DFT results

Task: estimate the HSE06 + Boltzmann transport with a constant mean free path result for TlCu2Se2 (I4/mmm) (r2SCAN structure) (remark: not checked against measurements).
Answer: transverse ordinary magnetoresistance Δρ/ρ0 (three-axis mean, B × mean free path = 100 T·nm) 0.97 %, transverse ordinary magnetoresistance Δρ/ρ0 (three-axis mean, B × mean free path = 1000 T·nm) 38 %, longitudinal Lorentz-force magnetoresistance Δρ/ρ0 (three-axis mean, B × mean free path = 100 T nm) 0.59 % and longitudinal Lorentz-force magnetoresistance Δρ/ρ0 (three-axis mean, B × mean free path = 1000 T nm) 22 %

Task: estimate the r²SCAN + Boltzmann transport with a constant mean free path result for YNi2P2 (I4/mmm) (r2SCAN structure) (remark: not checked against measurements).
Answer: transverse ordinary magnetoresistance Δρ/ρ0 (three-axis mean, B × mean free path = 100 T·nm) 0.62 %, transverse ordinary magnetoresistance Δρ/ρ0 (three-axis mean, B × mean free path = 1000 T·nm) 17 %, longitudinal Lorentz-force magnetoresistance Δρ/ρ0 (three-axis mean, B × mean free path = 100 T nm) 0.47 % and longitudinal Lorentz-force magnetoresistance Δρ/ρ0 (three-axis mean, B × mean free path = 1000 T nm) 13 %

Task: estimate the HSE06 + Boltzmann transport with a constant mean free path result for LiHg3 (P63/mmc) (r2SCAN structure) (remark: not checked against measurements).
Answer: transverse ordinary magnetoresistance Δρ/ρ0 (three-axis mean, B × mean free path = 100 T·nm) 2.9 %, transverse ordinary magnetoresistance Δρ/ρ0 (three-axis mean, B × mean free path = 1000 T·nm) 61 %, longitudinal Lorentz-force magnetoresistance Δρ/ρ0 (three-axis mean, B × mean free path = 100 T nm) 1.2 % and longitudinal Lorentz-force magnetoresistance Δρ/ρ0 (three-axis mean, B × mean free path = 1000 T nm) 21 %

Task: estimate the HSE06 + Boltzmann transport with a constant mean free path result for SrPdGe₃ (I4mm) (DFT-r2SCAN optimised crystal structure) (remark: not checked against measurements).
Answer: transverse ordinary magnetoresistance Δρ/ρ0 (three-axis mean, B × mean free path = 100 T·nm) 1.6 %, transverse ordinary magnetoresistance Δρ/ρ0 (three-axis mean, B × mean free path = 1000 T·nm) 45 %, longitudinal Lorentz-force magnetoresistance Δρ/ρ0 (three-axis mean, B × mean free path = 100 T nm) 0.70 % and longitudinal Lorentz-force magnetoresistance Δρ/ρ0 (three-axis mean, B × mean free path = 1000 T nm) 14 %

Q: What does r²SCAN + Boltzmann transport with a constant mean free path give for MgZr2 (R-3m) (r2SCAN structure) (remark: not checked against measurements)?
A: The transverse ordinary magnetoresistance Δρ/ρ0 (three-axis mean, B × mean free path = 100 T·nm) is 0.67 %, the transverse ordinary magnetoresistance Δρ/ρ0 (three-axis mean, B × mean free path = 1000 T·nm) is 34 %, the longitudinal Lorentz-force magnetoresistance Δρ/ρ0 (three-axis mean, B × mean free path = 100 T nm) is 0.49 % and the longitudinal Lorentz-force magnetoresistance Δρ/ρ0 (three-axis mean, B × mean free path = 1000 T nm) is 22 %.

Q: What does HSE06 + Boltzmann transport with a constant mean free path give for o-zirconium ruthenium phosphide (relaxed using the r2SCAN functional, b the shortest axis and c the longest) (remark: not checked against measurements)?
A: The transverse ordinary magnetoresistance Δρ/ρ0 (three-axis mean, B × mean free path = 100 T·nm) is 0.68 %, the transverse ordinary magnetoresistance Δρ/ρ0 (three-axis mean, B × mean free path = 1000 T·nm) is 29 %, the longitudinal Lorentz-force magnetoresistance Δρ/ρ0 (three-axis mean, B × mean free path = 100 T nm) is 0.48 % and the longitudinal Lorentz-force magnetoresistance Δρ/ρ0 (three-axis mean, B × mean free path = 1000 T nm) is 18 %.

Q: What does HSE06 + Boltzmann transport with a constant mean free path give for YPdTl (P6̄2m) (DFT-r2SCAN optimised crystal structure) (remark: not checked against measurements)?
A: The transverse ordinary magnetoresistance Δρ/ρ0 (three-axis mean, B × mean free path = 100 T·nm) is 3.1 %, the transverse ordinary magnetoresistance Δρ/ρ0 (three-axis mean, B × mean free path = 1000 T·nm) is 61 %, the longitudinal Lorentz-force magnetoresistance Δρ/ρ0 (three-axis mean, B × mean free path = 100 T nm) is 0.97 % and the longitudinal Lorentz-force magnetoresistance Δρ/ρ0 (three-axis mean, B × mean free path = 1000 T nm) is 15 %.

Task: estimate the PBEsol + Boltzmann transport with a constant mean free path result for rocksalt scandium monobismuthide (DFT-r2SCAN optimised crystal structure) (remark: not checked against measurements; without dispersion, so weakly bound layers or chains may lie too far apart).
Answer: transverse ordinary magnetoresistance Δρ/ρ0 (three-axis mean, B × mean free path = 100 T·nm) 1.2 %, transverse ordinary magnetoresistance Δρ/ρ0 (three-axis mean, B × mean free path = 1000 T·nm) 62 %, longitudinal Lorentz-force magnetoresistance Δρ/ρ0 (three-axis mean, B × mean free path = 100 T nm) 0.10 % and longitudinal Lorentz-force magnetoresistance Δρ/ρ0 (three-axis mean, B × mean free path = 1000 T nm) 2.2 %

Task: estimate the PBEsol + Boltzmann transport with a constant mean free path result for La3MgBi5 (P63/mcm) (r2SCAN structure) (remark: not checked against measurements; without dispersion, so weakly bound layers or chains may lie too far apart).
Answer: transverse ordinary magnetoresistance Δρ/ρ0 (three-axis mean, B × mean free path = 100 T·nm) 6.6 %, transverse ordinary magnetoresistance Δρ/ρ0 (three-axis mean, B × mean free path = 1000 T·nm) 100 %, longitudinal Lorentz-force magnetoresistance Δρ/ρ0 (three-axis mean, B × mean free path = 100 T nm) 2.7 % and longitudinal Lorentz-force magnetoresistance Δρ/ρ0 (three-axis mean, B × mean free path = 1000 T nm) 28 %

Q: What does r²SCAN + Boltzmann transport with a constant mean free path give for Mg₃Ni₂Ga (Fd3̄m) (DFT-r2SCAN optimised crystal structure) (remark: not checked against measurements)?
A: The transverse ordinary magnetoresistance Δρ/ρ0 (three-axis mean, B × mean free path = 100 T·nm) is 6.9 %, the transverse ordinary magnetoresistance Δρ/ρ0 (three-axis mean, B × mean free path = 1000 T·nm) is 98 %, the longitudinal Lorentz-force magnetoresistance Δρ/ρ0 (three-axis mean, B × mean free path = 100 T nm) is 4.3 % and the longitudinal Lorentz-force magnetoresistance Δρ/ρ0 (three-axis mean, B × mean free path = 1000 T nm) is 41 %.

Task: estimate the r²SCAN + spin-orbit coupling + Boltzmann transport with a constant mean free path result for CaCuBi (P63/mmc) (r2SCAN structure) (remark: not checked against measurements; without dispersion, so weakly bound layers or chains may lie too far apart; its Fermi surface is small, so slight doping could change this greatly; it has a gap, or nearly one, in some functional, so may be no metal).
Answer: transverse ordinary magnetoresistance Δρ/ρ0 (three-axis mean, B × mean free path = 100 T·nm) 3.4 %, transverse ordinary magnetoresistance Δρ/ρ0 (three-axis mean, B × mean free path = 1000 T·nm) 170 %, longitudinal Lorentz-force magnetoresistance Δρ/ρ0 (three-axis mean, B × mean free path = 100 T nm) 0.72 % and longitudinal Lorentz-force magnetoresistance Δρ/ρ0 (three-axis mean, B × mean free path = 1000 T nm) 10 %

Q: What does r²SCAN + Boltzmann transport with a constant mean free path give for CaNi2Ge2 (I4/mmm) (r2SCAN structure) (remark: not checked against measurements)?
A: The transverse ordinary magnetoresistance Δρ/ρ0 (three-axis mean, B × mean free path = 100 T·nm) is 1.1 %, the transverse ordinary magnetoresistance Δρ/ρ0 (three-axis mean, B × mean free path = 1000 T·nm) is 32 %, the longitudinal Lorentz-force magnetoresistance Δρ/ρ0 (three-axis mean, B × mean free path = 100 T nm) is 0.63 % and the longitudinal Lorentz-force magnetoresistance Δρ/ρ0 (three-axis mean, B × mean free path = 1000 T nm) is 15 %.

Q: What does PBEsol + Boltzmann transport with a constant mean free path give for orthorhombic copper(II) sulphide (Cmcm) (r2SCAN-relaxed structure, a < b < c) (remark: not checked against measurements)?
A: The transverse ordinary magnetoresistance Δρ/ρ0 (three-axis mean, B × mean free path = 100 T·nm) is 0.76 %, the transverse ordinary magnetoresistance Δρ/ρ0 (three-axis mean, B × mean free path = 1000 T·nm) is 27 %, the longitudinal Lorentz-force magnetoresistance Δρ/ρ0 (three-axis mean, B × mean free path = 100 T nm) is 0.52 % and the longitudinal Lorentz-force magnetoresistance Δρ/ρ0 (three-axis mean, B × mean free path = 1000 T nm) is 5.8 %.

Q: What does r²SCAN + Boltzmann transport with a constant mean free path give for Pd3Pb2As (Cmc21) (r2SCAN structure, axes c < b < a) (remark: not checked against measurements)?
A: The transverse ordinary magnetoresistance Δρ/ρ0 (three-axis mean, B × mean free path = 100 T·nm) is 2.0 %, the transverse ordinary magnetoresistance Δρ/ρ0 (three-axis mean, B × mean free path = 1000 T·nm) is 47 %, the longitudinal Lorentz-force magnetoresistance Δρ/ρ0 (three-axis mean, B × mean free path = 100 T nm) is 0.70 % and the longitudinal Lorentz-force magnetoresistance Δρ/ρ0 (three-axis mean, B × mean free path = 1000 T nm) is 13 %.

Task: estimate the r²SCAN + Boltzmann transport with a constant mean free path result for Sc2RuIn (P4/mmm) (r2SCAN structure) (remark: not checked against measurements).
Answer: transverse ordinary magnetoresistance Δρ/ρ0 (three-axis mean, B × mean free path = 100 T·nm) 1.2 %, transverse ordinary magnetoresistance Δρ/ρ0 (three-axis mean, B × mean free path = 1000 T·nm) 32 %, longitudinal Lorentz-force magnetoresistance Δρ/ρ0 (three-axis mean, B × mean free path = 100 T nm) 0.26 % and longitudinal Lorentz-force magnetoresistance Δρ/ρ0 (three-axis mean, B × mean free path = 1000 T nm) 3.4 %

Task: estimate the LAK + Boltzmann transport with a constant mean free path result for lanthanum nickel dicarbide (Amm2) (r2SCAN-relaxed structure, a < b < c) (remark: not checked against measurements).
Answer: transverse ordinary magnetoresistance Δρ/ρ0 (three-axis mean, B × mean free path = 100 T·nm) 0.41 %, transverse ordinary magnetoresistance Δρ/ρ0 (three-axis mean, B × mean free path = 1000 T·nm) 24 %, longitudinal Lorentz-force magnetoresistance Δρ/ρ0 (three-axis mean, B × mean free path = 100 T nm) 0.26 % and longitudinal Lorentz-force magnetoresistance Δρ/ρ0 (three-axis mean, B × mean free path = 1000 T nm) 15 %

Q: What does r²SCAN + spin-orbit coupling + Boltzmann transport with a constant mean free path give for BaCu₆As₂ (P4/mmm) (DFT-r2SCAN optimised crystal structure) (remark: not checked against measurements)?
A: The transverse ordinary magnetoresistance Δρ/ρ0 (three-axis mean, B × mean free path = 100 T·nm) is 1.2 %, the transverse ordinary magnetoresistance Δρ/ρ0 (three-axis mean, B × mean free path = 1000 T·nm) is 31 %, the longitudinal Lorentz-force magnetoresistance Δρ/ρ0 (three-axis mean, B × mean free path = 100 T nm) is 0.45 % and the longitudinal Lorentz-force magnetoresistance Δρ/ρ0 (three-axis mean, B × mean free path = 1000 T nm) is 7.6 %.

Task: estimate the r²SCAN + Boltzmann transport with a constant mean free path result for Cu3Au-type ZrIr₃ (DFT-r2SCAN optimised crystal structure) (remark: not checked against measurements).
Answer: transverse ordinary magnetoresistance Δρ/ρ0 (three-axis mean, B × mean free path = 100 T·nm) 0.70 %, transverse ordinary magnetoresistance Δρ/ρ0 (three-axis mean, B × mean free path = 1000 T·nm) 26 %, longitudinal Lorentz-force magnetoresistance Δρ/ρ0 (three-axis mean, B × mean free path = 100 T nm) 0.34 % and longitudinal Lorentz-force magnetoresistance Δρ/ρ0 (three-axis mean, B × mean free path = 1000 T nm) 6.7 %

Task: estimate the r²SCAN + spin-orbit coupling + Boltzmann transport with a constant mean free path result for SrIr₂B₂ (Fddd) (r2SCAN-relaxed structure, a < b < c) (remark: not checked against measurements).
Answer: transverse ordinary magnetoresistance Δρ/ρ0 (three-axis mean, B × mean free path = 100 T·nm) 1.6 %, transverse ordinary magnetoresistance Δρ/ρ0 (three-axis mean, B × mean free path = 1000 T·nm) 53 %, longitudinal Lorentz-force magnetoresistance Δρ/ρ0 (three-axis mean, B × mean free path = 100 T nm) 0.64 % and longitudinal Lorentz-force magnetoresistance Δρ/ρ0 (three-axis mean, B × mean free path = 1000 T nm) 12 %

Task: estimate the r²SCAN + spin-orbit coupling + Boltzmann transport with a constant mean free path result for HfIr₃B₄ (P6₃/m) (DFT-r2SCAN optimised crystal structure) (remark: not checked against measurements).
Answer: transverse ordinary magnetoresistance Δρ/ρ0 (three-axis mean, B × mean free path = 100 T·nm) 0.87 %, transverse ordinary magnetoresistance Δρ/ρ0 (three-axis mean, B × mean free path = 1000 T·nm) 30 %, longitudinal Lorentz-force magnetoresistance Δρ/ρ0 (three-axis mean, B × mean free path = 100 T nm) 0.48 % and longitudinal Lorentz-force magnetoresistance Δρ/ρ0 (three-axis mean, B × mean free path = 1000 T nm) 17 %

Q: What does r²SCAN + spin-orbit coupling + Boltzmann transport with a constant mean free path give for TiIrSi (Pnma) (relaxed using the r2SCAN functional, b the shortest axis and c the longest) (remark: not checked against measurements)?
A: The transverse ordinary magnetoresistance Δρ/ρ0 (three-axis mean, B × mean free path = 100 T·nm) is 1.4 %, the transverse ordinary magnetoresistance Δρ/ρ0 (three-axis mean, B × mean free path = 1000 T·nm) is 48 %, the longitudinal Lorentz-force magnetoresistance Δρ/ρ0 (three-axis mean, B × mean free path = 100 T nm) is 0.55 % and the longitudinal Lorentz-force magnetoresistance Δρ/ρ0 (three-axis mean, B × mean free path = 1000 T nm) is 15 %.

Task: estimate the PBEsol + Boltzmann transport with a constant mean free path result for BaAu2Sb2 (P21/m) (r2SCAN structure, axes b < a < c) (remark: not checked against measurements; without dispersion, so weakly bound layers or chains may lie too far apart).
Answer: transverse ordinary magnetoresistance Δρ/ρ0 (three-axis mean, B × mean free path = 100 T·nm) 3.4 %, transverse ordinary magnetoresistance Δρ/ρ0 (three-axis mean, B × mean free path = 1000 T·nm) 76 %, longitudinal Lorentz-force magnetoresistance Δρ/ρ0 (three-axis mean, B × mean free path = 100 T nm) 1.5 % and longitudinal Lorentz-force magnetoresistance Δρ/ρ0 (three-axis mean, B × mean free path = 1000 T nm) 26 %

Task: estimate the r²SCAN + Boltzmann transport with a constant mean free path result for α-Ti₂Be₁₇ (DFT-r2SCAN optimised crystal structure) (remark: not checked against measurements).
Answer: transverse ordinary magnetoresistance Δρ/ρ0 (three-axis mean, B × mean free path = 100 T·nm) 2.9 %, transverse ordinary magnetoresistance Δρ/ρ0 (three-axis mean, B × mean free path = 1000 T·nm) 58 %, longitudinal Lorentz-force magnetoresistance Δρ/ρ0 (three-axis mean, B × mean free path = 100 T nm) 1.5 % and longitudinal Lorentz-force magnetoresistance Δρ/ρ0 (three-axis mean, B × mean free path = 1000 T nm) 27 %

Q: What does HSE06 + Boltzmann transport with a constant mean free path give for Na₃Cu₄S₄ (Pbam) (r2SCAN cell and atomic positions, with b > a > c) (remark: not checked against measurements)?
A: The transverse ordinary magnetoresistance Δρ/ρ0 (three-axis mean, B × mean free path = 100 T·nm) is 1.4 %, the transverse ordinary magnetoresistance Δρ/ρ0 (three-axis mean, B × mean free path = 1000 T·nm) is 56 %, the longitudinal Lorentz-force magnetoresistance Δρ/ρ0 (three-axis mean, B × mean free path = 100 T nm) is 0.83 % and the longitudinal Lorentz-force magnetoresistance Δρ/ρ0 (three-axis mean, B × mean free path = 1000 T nm) is 17 %.

Task: estimate the HSE06 + Boltzmann transport with a constant mean free path result for BaSb₂ (P2₁/m) (relaxed using the r2SCAN functional, b the shortest axis and c the longest) (remark: not checked against measurements; without dispersion, so weakly bound layers or chains may lie too far apart; its Fermi surface is small, so slight doping could change this greatly; this method found a gap on its coarse mesh, which may be false).
Answer: transverse ordinary magnetoresistance Δρ/ρ0 (three-axis mean, B × mean free path = 100 T·nm) 15 %, transverse ordinary magnetoresistance Δρ/ρ0 (three-axis mean, B × mean free path = 1000 T·nm) 490 %, longitudinal Lorentz-force magnetoresistance Δρ/ρ0 (three-axis mean, B × mean free path = 100 T nm) 6.2 % and longitudinal Lorentz-force magnetoresistance Δρ/ρ0 (three-axis mean, B × mean free path = 1000 T nm) 38 %

Task: estimate the r²SCAN + spin-orbit coupling + Boltzmann transport with a constant mean free path result for orthorhombic cobalt diantimonide (r2SCAN cell and atomic positions, with b > a > c) (remark: not checked against measurements).
Answer: transverse ordinary magnetoresistance Δρ/ρ0 (three-axis mean, B × mean free path = 100 T·nm) 1.3 %, transverse ordinary magnetoresistance Δρ/ρ0 (three-axis mean, B × mean free path = 1000 T·nm) 39 %, longitudinal Lorentz-force magnetoresistance Δρ/ρ0 (three-axis mean, B × mean free path = 100 T nm) 0.19 % and longitudinal Lorentz-force magnetoresistance Δρ/ρ0 (three-axis mean, B × mean free path = 1000 T nm) 8.8 %

Task: estimate the PBEsol + Boltzmann transport with a constant mean free path result for La₂Al₂I (P6₃/mmc) (DFT-r2SCAN optimised crystal structure) (remark: not checked against measurements; without dispersion, so weakly bound layers or chains may lie too far apart).
Answer: transverse ordinary magnetoresistance Δρ/ρ0 (three-axis mean, B × mean free path = 100 T·nm) 0.54 %, transverse ordinary magnetoresistance Δρ/ρ0 (three-axis mean, B × mean free path = 1000 T·nm) 31 %, longitudinal Lorentz-force magnetoresistance Δρ/ρ0 (three-axis mean, B × mean free path = 100 T nm) 0.38 % and longitudinal Lorentz-force magnetoresistance Δρ/ρ0 (three-axis mean, B × mean free path = 1000 T nm) 11 %

Task: estimate the PBEsol + Boltzmann transport with a constant mean free path result for Ba₃Ga₂Al₃ (P6₃/mmc) (DFT-r2SCAN optimised crystal structure) (remark: not checked against measurements).
Answer: transverse ordinary magnetoresistance Δρ/ρ0 (three-axis mean, B × mean free path = 100 T·nm) 2.4 %, transverse ordinary magnetoresistance Δρ/ρ0 (three-axis mean, B × mean free path = 1000 T·nm) 50 %, longitudinal Lorentz-force magnetoresistance Δρ/ρ0 (three-axis mean, B × mean free path = 100 T nm) 1.1 % and longitudinal Lorentz-force magnetoresistance Δρ/ρ0 (three-axis mean, B × mean free path = 1000 T nm) 16 %

Q: What does PBEsol + Boltzmann transport with a constant mean free path give for Au₃Zn (R2) (r2SCAN-relaxed structure, c < b < a) (remark: not checked against measurements)?
A: The transverse ordinary magnetoresistance Δρ/ρ0 (three-axis mean, B × mean free path = 100 T·nm) is 6.0 %, the transverse ordinary magnetoresistance Δρ/ρ0 (three-axis mean, B × mean free path = 1000 T·nm) is 110 %, the longitudinal Lorentz-force magnetoresistance Δρ/ρ0 (three-axis mean, B × mean free path = 100 T nm) is 2.9 % and the longitudinal Lorentz-force magnetoresistance Δρ/ρ0 (three-axis mean, B × mean free path = 1000 T nm) is 41 %.

Task: estimate the HSE06 + Boltzmann transport with a constant mean free path result for LaMgAg (P-62m) (r2SCAN structure) (remark: not checked against measurements).
Answer: transverse ordinary magnetoresistance Δρ/ρ0 (three-axis mean, B × mean free path = 100 T·nm) 2.1 %, transverse ordinary magnetoresistance Δρ/ρ0 (three-axis mean, B × mean free path = 1000 T·nm) 61 %, longitudinal Lorentz-force magnetoresistance Δρ/ρ0 (three-axis mean, B × mean free path = 100 T nm) 1.3 % and longitudinal Lorentz-force magnetoresistance Δρ/ρ0 (three-axis mean, B × mean free path = 1000 T nm) 23 %

Q: What does LAK + Boltzmann transport with a constant mean free path give for Hf₂PdSb₃ (P4̄m2) (DFT-r2SCAN optimised crystal structure) (remark: not checked against measurements)?
A: The transverse ordinary magnetoresistance Δρ/ρ0 (three-axis mean, B × mean free path = 100 T·nm) is 3.0 %, the transverse ordinary magnetoresistance Δρ/ρ0 (three-axis mean, B × mean free path = 1000 T·nm) is 71 %, the longitudinal Lorentz-force magnetoresistance Δρ/ρ0 (three-axis mean, B × mean free path = 100 T nm) is 1.3 % and the longitudinal Lorentz-force magnetoresistance Δρ/ρ0 (three-axis mean, B × mean free path = 1000 T nm) is 12 %.

Task: estimate the LAK + Boltzmann transport with a constant mean free path result for Sr₂Au₆Zn₃ (R3̄c) (DFT-r2SCAN optimised crystal structure) (remark: not checked against measurements).
Answer: transverse ordinary magnetoresistance Δρ/ρ0 (three-axis mean, B × mean free path = 100 T·nm) 6.9 %, transverse ordinary magnetoresistance Δρ/ρ0 (three-axis mean, B × mean free path = 1000 T·nm) 120 %, longitudinal Lorentz-force magnetoresistance Δρ/ρ0 (three-axis mean, B × mean free path = 100 T nm) 3.9 % and longitudinal Lorentz-force magnetoresistance Δρ/ρ0 (three-axis mean, B × mean free path = 1000 T nm) 51 %